First-principles data

transition-state theory on rev-vdW-DF2//r2SCAN+rVV10 predicts that MoO2Cl2 adsorbed on a full inhibitor layer of aniline (bound by aniline → C6H6N* + ½ H2; 2.7 per nm²), less one molecule per cell, on bare tungsten(110) (slab cell with a surface area of 1.48 nm²) (remark: not checked against measurements; with estimated vibrations) has a molecular desorption activation energy from the local Arrhenius slope at 400 °C of 5.03 eV, a lg(k_des/s⁻¹), molecular desorption, T = 250 °C of -30.5, a lg(k_des/s⁻¹), molecular desorption, T = 400 °C of -19.6 and a lg(k_des/s⁻¹), molecular desorption, T = 550 °C of -12.8. transition-state theory on rev-vdW-DF2//r2SCAN+rVV10 gives H2O adsorbed on a full inhibitor layer of octylphosphonic acid (bound by OctPO3H2 → PC8H18O3* + ½ H2; 5.7 per nm²) on bare Ru(0001) (1.57 nm² cell) (remark: r2SCAN+rVV10 missed its lab check on layers' densities and losses; includes a rearrangement of the surface) a molecular desorption activation energy from the local Arrhenius slope at 250 °C of 0.86 eV, a lg(k_des/s⁻¹), molecular desorption, T = 150 °C of 6.7, a lg(k_des/s⁻¹), molecular desorption, T = 250 °C of 8.7, a lg(k_des/s⁻¹), molecular desorption, T = 350 °C of 10.0 and a lg(k_des/s⁻¹), molecular desorption, T = 450 °C of 10.9. transition-state theory on r2SCAN+rVV10 predicts that tetrakis(ethylmethylamido)hafnium adsorbed on m-HfO₂(1̄11) with surface hydroxyls present as bridging OH (2.3 nm⁻²) and terminal OH (2.3 nm⁻²) (slab cell with a surface area of 1.31 nm²) (remark: not checked against measurements) has a molecular desorption activation energy from the local Arrhenius slope at 250 °C of 2.29 eV, a log10 of the pre-exponential factor for molecular desorption in s⁻¹ at 250 °C of 25.2, a lg(k_des/s⁻¹), molecular desorption, T = 150 °C of -2.1, a lg(k_des/s⁻¹), molecular desorption, T = 250 °C of 3.1, a lg(k_des/s⁻¹), molecular desorption, T = 350 °C of 6.6 and a lg(k_des/s⁻¹), molecular desorption, T = 450 °C of 9.2. transition-state theory on HSE06-D3(BJ)//r2SCAN+rVV10 gives GaCl3 adsorbed on a full inhibitor layer of (dimethylamino)trimethylsilane (bound by SiMe3(NMe2) + H* → SiC3H9* + C2H7N; 2.8 per nm²), less one molecule per cell, on amorphous SiO₂ with 4.1 OH per 100 Å² of surface (slab cell with a surface area of 1.45 nm²) (remark: not checked against measurements; one patch of a glass that a learned potential made; the slab has a lower form; with estimated vibrations) a molecular desorption activation energy from the local Arrhenius slope at 250 °C of 1.14 eV, a lg(k_des/s⁻¹), molecular desorption, T = 150 °C of 4.3, a lg(k_des/s⁻¹), molecular desorption, T = 250 °C of 6.9 and a lg(k_des/s⁻¹), molecular desorption, T = 350 °C of 8.7. transition-state theory on rev-vdW-DF2//r2SCAN+rVV10 gives H2 adsorbed on TiN(111), with a full layer of O in the places of the next N, and H on one O in three, carrying the product of O-H* + CoCp2 → O-Co(C5H5)* + CpH (0.93 nm² cell) (remark: not checked against measurements; the precursor's own reaction is doubtful) a molecular desorption activation energy from the local Arrhenius slope at 250 °C of 0.02 eV, a lg(k_des/s⁻¹), molecular desorption, T = 150 °C of 12.4, a lg(k_des/s⁻¹), molecular desorption, T = 250 °C of 12.5, a lg(k_des/s⁻¹), molecular desorption, T = 350 °C of 12.5 and a lg(k_des/s⁻¹), molecular desorption, T = 450 °C of 12.5.